First-principles data

compound	case	method	remark	result
In-Ga-Zn oxide (amorphous, 1:4:1 metal atomic ratio)	O atom (bonded to 2 Ga and 1 Zn; to 2 Ga and 2 Zn without the defect; 2.22 Å from the defect) at an O vacancy (charge +2; the missing O was bonded to 2 Ga and 1 Zn; nearest metals Ga at 2.2 Å, Zn at 2.5 Å, Ga at 2.9 Å, Ga at 3.0 Å and Ga at 3.2 Å)	r2SCAN	such values missed their lab check; a learned potential made the glass; includes a lasting rearrangement of the glass	quadrupole coupling C_Q of ¹⁷O 6.11 MHz; field-gradient asymmetry η 0.53
In-Ga-Zn oxide (amorphous, 2:3:1 metal atomic ratio)	O atom (bonded to 2 Ga and 1 Zn; 2.94 Å from the defect) at an O vacancy holding one H (charge -1; as H on metal; the missing O was bonded to 3 In and 1 Ga; nearest metals Ga at 2.0 Å, In at 2.3 Å, In at 2.3 Å, In at 2.4 Å and Ga at 2.8 Å)	LAK on r2SCAN geometries	such values missed their lab check; a learned potential made the glass; it may ionize in a larger cell; metals trap two of the electrons, and in HSE06 such forms are almost never as stable as charge +1; includes a lasting rearrangement of the glass	quadrupole coupling C_Q of ¹⁷O 5.40 MHz
Ga2O3 with an amorphous structure	O atom (bonded to 3 Ga; 3.82 Å from the defect) at an O vacancy holding two H (charge 0; as two H on metals; the missing O was bonded to 3 Ga; nearest metals Ga at 1.8 Å, Ga at 1.9 Å, Ga at 2.0 Å, Ga at 2.8 Å and Ga at 3.2 Å)	LAK on r2SCAN geometries	such values missed their lab check; a learned potential made the glass	quadrupole coupling C_Q of ¹⁷O 5.59 MHz
indium gallium oxide (amorphous, 2 In per 1 Ga)	O atom (bonded to 3 In and 1 Ga at 1.89 to 2.65 Å), quenched sample no. 8, free of defects	r2SCAN with semicore states	such values missed their lab check; a learned potential made the glass	quadrupole coupling C_Q of ¹⁷O 4.65 MHz
In-Ga-Zn oxide (amorphous, 5:1:3 metal atomic ratio)	O atom (bonded to 3 In and 1 Zn; 2.76 Å from the defect) at an O vacancy with one H 2.5 Å away (charge -1; as H on metal; the missing O was bonded to 3 In and 1 Zn; the metals nearest to the vacant site are In at 1.6 Å, In at 1.8 Å, Zn at 2.7 Å, In at 2.7 Å and In at 3.3 Å)	LAK on r2SCAN geometries	such values missed their lab check; a learned potential made the glass; metals trap two of the electrons, and in HSE06 such forms are almost never as stable as charge +1	quadrupole coupling C_Q of ¹⁷O 2.38 MHz
amorphous In-Ga-Zn oxide (In:Ga:Zn = 3:1:1)	O atom (bonded to 2 In and 2 Ga at 1.86 to 2.33 Å), defect-free, quenched sample 5	r2SCAN with semicore states	such values missed their lab check; a learned potential made the glass	quadrupole coupling C_Q of ¹⁷O -3.02 MHz
amorphous phase of InGaZnO4 (270 K/ps quench)	O atom (bonded to 1 In, 1 Ga and 1 Zn; 2.76 Å from the defect) at an O vacancy with one H 3.6 Å away (charge -1; as H on metal; the missing O was bonded to 2 In and 1 Ga; the metals nearest to the vacant site are Zn at 1.5 Å, In at 1.9 Å, Zn at 2.1 Å, Zn at 2.6 Å and Ga at 3.0 Å)	LAK on r2SCAN geometries	such values missed their lab check; a learned potential made the glass; metals trap two of the electrons, and in HSE06 such forms are almost never as stable as charge +1; includes a lasting rearrangement of the glass	quadrupole coupling C_Q of ¹⁷O 5.82 MHz
indium gallium oxide (amorphous, 1 In per 2 Ga)	O atom (bonded to 3 Ga; 3.90 Å from the defect) at an O vacancy holding one H (charge -1; as H on metal; the missing O was bonded to 3 Ga; nearest metals Ga at 1.6 Å, Ga at 2.1 Å, Ga at 2.9 Å, In at 3.1 Å and In at 3.4 Å)	HSE06 on r2SCAN geometries	such values missed their lab check; a learned potential made the glass; metals trap two of the electrons, and in HSE06 such forms are almost never as stable as charge +1; includes a lasting rearrangement of the glass	quadrupole coupling C_Q of ¹⁷O 5.66 MHz
indium zinc oxide (amorphous, 1 In per 3 Zn)	O atom (bonded to 1 In and 2 Zn; 3.93 Å from the defect) at an O vacancy with one H 3.4 Å away (charge -1; as H on metal; the missing O was bonded to 4 Zn; the metals nearest to the vacant site are In at 1.8 Å, Zn at 1.9 Å, Zn at 1.9 Å, Zn at 2.7 Å and Zn at 3.1 Å)	r2SCAN	such values missed their lab check; a learned potential made the glass; it may ionize in a larger cell; metals trap two of the electrons, and in HSE06 such forms are almost never as stable as charge +1; the sign means little, as η is near 1	quadrupole coupling C_Q of ¹⁷O 2.59 MHz; field-gradient asymmetry η 0.94
indium zinc oxide (amorphous, 2 In per 1 Zn)	O atom (bonded to 2 In and 1 Zn at 2.07 to 2.10 Å), quenched sample no. 4, free of defects	LAK on r2SCAN geometries	such values missed their lab check; a learned potential made the glass; the sign means little, as η is near 1	quadrupole coupling C_Q of ¹⁷O -1.14 MHz
indium zinc oxide (amorphous, 5 In per 1 Zn)	O atom (bonded to 3 In; 3.84 Å from the defect) at interstitial H (charge +1; as a hydroxyl; nearest metals In at 2.6 Å, In at 2.7 Å, In at 2.8 Å, In at 2.9 Å and In at 3.0 Å)	LAK on r2SCAN geometries	such values missed their lab check; a learned potential made the glass	quadrupole coupling C_Q of ¹⁷O -2.64 MHz
In-Ga-Zn oxide (amorphous, 3:2:1 metal atomic ratio)	O atom (bonded to 2 In and 2 Ga at 1.85 to 2.63 Å), quenched sample no. 3, free of defects	r2SCAN with semicore states	such values missed their lab check; a learned potential made the glass	quadrupole coupling C_Q of ¹⁷O 3.92 MHz
In-Ga-Zn oxide (amorphous, 3:1:2 metal atomic ratio)	O atom (bonded to 3 In and 1 Zn; 2.94 Å from the defect) at an O vacancy holding one H (charge -1; as H on metal; the missing O was bonded to 1 In and 3 Zn; nearest metals Zn at 1.7 Å, Zn at 1.9 Å, In at 2.0 Å, Zn at 2.1 Å and Zn at 3.3 Å)	HSE06 on r2SCAN geometries	such values missed their lab check; a learned potential made the glass; it may ionize in a larger cell; metals trap two of the electrons, and in HSE06 such forms are almost never as stable as charge +1	quadrupole coupling C_Q of ¹⁷O 2.58 MHz
indium zinc oxide (amorphous, 1 In per 5 Zn)	O atom (bonded to 2 In and 2 Zn; 2.75 Å from the defect) at an O vacancy holding one H (charge -1; as H on metal; the missing O was bonded to 1 In and 3 Zn; nearest metals Zn at 1.9 Å, Zn at 2.0 Å, Zn at 2.1 Å, In at 2.6 Å and Zn at 3.1 Å)	r2SCAN	such values missed their lab check; a learned potential made the glass; metals trap two of the electrons, and in HSE06 such forms are almost never as stable as charge +1	quadrupole coupling C_Q of ¹⁷O 1.89 MHz; field-gradient asymmetry η 0.78
In-Ga-Zn oxide (amorphous, 1:3:6 metal atomic ratio)	O atom (bonded to 3 In and 1 Zn at 2.03 to 2.34 Å), quenched sample no. 7, free of defects	LAK on r2SCAN geometries	such values missed their lab check; a learned potential made the glass	quadrupole coupling C_Q of ¹⁷O 4.08 MHz
amorphous In-Ga-Zn oxide (In:Ga:Zn = 5:1:6)	O atom (bonded to 2 In and 1 Zn; 3.04 Å from the defect) at interstitial H (charge -1; as H on metal; nearest metals In at 1.8 Å, Ga at 2.2 Å, Zn at 2.6 Å, Zn at 2.7 Å and Ga at 2.9 Å)	HSE06 on r2SCAN geometries	such values missed their lab check; a learned potential made the glass; usually not the lowest form at this charge; the sign means little, as η is near 1	quadrupole coupling C_Q of ¹⁷O 3.95 MHz
In-Ga-Zn oxide (amorphous, 1:1:2 metal atomic ratio)	O atom (bonded to 2 In and 2 Zn at 1.97 to 2.15 Å), quenched sample no. 8, free of defects	r2SCAN with semicore states	such values missed their lab check; a learned potential made the glass	quadrupole coupling C_Q of ¹⁷O -2.15 MHz
gallium zinc oxide (amorphous, 2 Ga per 1 Zn)	O atom (bonded to 2 Ga and 1 Zn at 1.83 to 1.96 Å) (the lower in coupling of 2 such), quenched sample no. 8, free of defects	r2SCAN with semicore states	such values missed their lab check; a learned potential made the glass	quadrupole coupling C_Q of ¹⁷O -4.80 MHz
In2O3 with an amorphous structure	O atom (bonded to 3 In; 3.63 Å from the defect) at interstitial H (charge +1; as a hydroxyl; nearest metals In at 2.6 Å, In at 2.7 Å, In at 2.8 Å, In at 2.9 Å and In at 2.9 Å)	r2SCAN	such values missed their lab check; a learned potential made the glass	quadrupole coupling C_Q of ¹⁷O 5.91 MHz; field-gradient asymmetry η 0.33
amorphous In-Ga-Zn oxide (In:Ga:Zn = 1:2:1)	O atom (bonded to 2 Ga and 1 Zn at 1.84 to 1.98 Å), defect-free, quenched sample 7	LAK on r2SCAN geometries	such values missed their lab check; a learned potential made the glass	quadrupole coupling C_Q of ¹⁷O 3.55 MHz
amorphous In-Ga-Zn oxide (In:Ga:Zn = 2:1:3)	O atom (bonded to 1 Ga and 3 Zn; 3.28 Å from the defect) at an O vacancy (charge 0; the missing O was bonded to 3 In; nearest metals In at 1.9 Å, In at 2.0 Å, In at 2.6 Å, Ga at 2.7 Å and Ga at 3.2 Å)	r2SCAN	such values missed their lab check; a learned potential made the glass; the sign means little, as η is near 1	quadrupole coupling C_Q of ¹⁷O 1.41 MHz; field-gradient asymmetry η 0.96
indium zinc oxide (amorphous, 1 In per 2 Zn)	O atom (bonded to 1 In and 3 Zn; 3.30 Å from the defect) at an O vacancy holding two H (charge 0; as two H on metals; the missing O was bonded to 1 In and 3 Zn; nearest metals Zn at 1.9 Å, Zn at 2.0 Å, In at 2.1 Å, Zn at 2.7 Å and Zn at 2.9 Å)	LAK on r2SCAN geometries	such values missed their lab check; a learned potential made the glass	quadrupole coupling C_Q of ¹⁷O 0.92 MHz
In-Ga-Zn oxide (amorphous, 4:1:1 metal atomic ratio)	O atom (bonded to 1 In and 2 Ga; 2.62 Å from the defect) at an O vacancy with one H 3.7 Å away (charge -1; as H on metal; the missing O was bonded to 4 In; the metals nearest to the vacant site are Ga at 1.7 Å, In at 1.7 Å, In at 1.8 Å, In at 3.2 Å and Zn at 3.6 Å)	HSE06 on r2SCAN geometries	such values missed their lab check; a learned potential made the glass; it may ionize in a larger cell; metals trap two of the electrons, and in HSE06 such forms are almost never as stable as charge +1	quadrupole coupling C_Q of ¹⁷O 5.51 MHz
amorphous Ga-Zn oxide (Ga:Zn = 1:5)	O atom (bonded to 1 Ga and 3 Zn; 2.89 Å from the defect) at an O vacancy with one H 2.3 Å away (charge -1; as H on metal; the missing O was bonded to 1 Ga and 3 Zn; the metals nearest to the vacant site are Zn at 1.3 Å, Ga at 1.5 Å, Zn at 2.0 Å, Zn at 2.4 Å and Zn at 3.5 Å)	r2SCAN	such values missed their lab check; a learned potential made the glass; metals trap two of the electrons, and in HSE06 such forms are almost never as stable as charge +1	quadrupole coupling C_Q of ¹⁷O -1.93 MHz; field-gradient asymmetry η 0.85
indium gallium oxide (amorphous, 3 In per 1 Ga)	O atom (bonded to 3 In; 2.91 Å from the defect) at an O vacancy holding one H (charge -1; as H on metal; the missing O was bonded to 3 In and 1 Ga; nearest metals Ga at 1.7 Å, In at 1.9 Å, In at 2.4 Å, In at 2.5 Å and In at 3.6 Å)	LAK on r2SCAN geometries	such values missed their lab check; a learned potential made the glass; it may ionize in a larger cell; metals trap two of the electrons, and in HSE06 such forms are almost never as stable as charge +1	quadrupole coupling C_Q of ¹⁷O 3.59 MHz
gallium zinc oxide (amorphous, 5 Ga per 1 Zn)	O atom (bonded to 2 Ga and 1 Zn; 2.75 Å from the defect) at interstitial H (charge -1; as H on metal; nearest metals Ga at 1.7 Å, Zn at 1.7 Å, Ga at 3.0 Å, Ga at 3.1 Å and Ga at 3.2 Å)	HSE06 on r2SCAN geometries	such values missed their lab check; a learned potential made the glass; usually not the lowest form at this charge; includes a lasting rearrangement of the glass	quadrupole coupling C_Q of ¹⁷O 5.12 MHz
In-Ga-Zn oxide (amorphous, 10:1:1 metal atomic ratio)	O atom (neighbours In at 2.12 Å (which has 5 O), In at 2.13 Å (6 O), In at 2.22 Å (4 O), In at 2.52 Å (6 O); 3.56 Å from the defect) at an O vacancy holding one H (charge -1; as H on metal; the missing O was bonded to 3 In; nearest metals In at 1.8 Å, In at 2.2 Å, In at 2.2 Å, In at 2.9 Å and In at 3.6 Å)	HSE06 on r2SCAN geometries	such values missed their lab check; a learned potential made the glass; it may ionize in a larger cell; metals trap two of the electrons, and in HSE06 such forms are almost never as stable as charge +1	quadrupole coupling C_Q of ¹⁷O 1.93 MHz; field-gradient asymmetry η 0.65
indium gallium oxide (amorphous, 1 In per 5 Ga)	O atom (bonded to 3 Ga; 2.70 Å from the defect) at an O vacancy holding two H (charge 0; as two H on metals; the missing O was bonded to 3 Ga; nearest metals Ga at 1.9 Å, Ga at 2.0 Å, Ga at 2.1 Å, Ga at 3.7 Å and Ga at 3.9 Å)	r2SCAN	such values missed their lab check; a learned potential made the glass	quadrupole coupling C_Q of ¹⁷O 6.00 MHz; field-gradient asymmetry η 0.33
amorphous Ga-Zn oxide (Ga:Zn = 1:1)	O atom (bonded to 1 Ga and 2 Zn; 3.31 Å from the defect) at interstitial H (charge +1; as a hydroxyl; nearest metals Zn at 2.5 Å, Ga at 2.5 Å, Zn at 2.5 Å, Zn at 2.6 Å and Ga at 2.8 Å)	HSE06 on r2SCAN geometries	such values missed their lab check; a learned potential made the glass; includes a lasting rearrangement of the glass	quadrupole coupling C_Q of ¹⁷O 5.31 MHz
gallium zinc oxide (amorphous, 1 Ga per 2 Zn)	O atom (bonded to 2 Ga and 1 Zn at 1.89 to 2.07 Å), quenched sample no. 7, free of defects	LAK on r2SCAN geometries	such values missed their lab check; a learned potential made the glass	quadrupole coupling C_Q of ¹⁷O 4.16 MHz